Computed values

harmonic transition-state theory on optB88-vdW//rev-vdW-DF2 run on the reaction Ru(C6H6)* + O* → Ru(cyclo[CCHCHCHCHCH])* + OH* on Ru(0001) (remark: the same calculation in rev-vdW-DF2 missed its lab check on barriers) finished: log10 of the forward rate constant in s⁻¹ (200 °C, per site at unit coverages) = -6.4, log10 of the forward rate constant in s⁻¹ (300 °C, per site at unit coverages) = -3.1, log10 of the forward rate constant in s⁻¹ (400 °C, per site at unit coverages) = -0.7, log10 of the backward rate constant in s⁻¹ (300 °C, per site at unit coverages) = 3.3
harmonic transition-state theory on r²SCAN+rVV10//rev-vdW-DF2 run on metal–ligand bond scission in the adsorbed Mo(acac)3 precursor giving surface-bound Mo(acac)2 and acac species on Mo(110), acac: acetylacetonate (remark: the same calculation in rev-vdW-DF2 missed its lab check on barriers; the barrier may be too low, as DFT didn't follow the whole path; an earlier saddle may be higher) finished: log10 of the forward rate constant in s⁻¹ (200 °C) = -0.5, log10 of the forward rate constant in s⁻¹ (300 °C) = 1.9, log10 of the forward rate constant in s⁻¹ (400 °C) = 3.6, log10 of the backward rate constant in s⁻¹ (300 °C, per site at unit coverages) = -7.7, log10 of the reaction probability per collision from the gas (300 °C) = 0.0